Calculated properties

| crystal | space group | theory | magnetic moment [Bohr magnetons per atom] |
|---|---|---|---|
| Co2Ir4GaAl | P4/mmm | GGA-PBEsol | 0.7 |
| Cu3Co2 | R-3m | r²SCAN | 0.7 |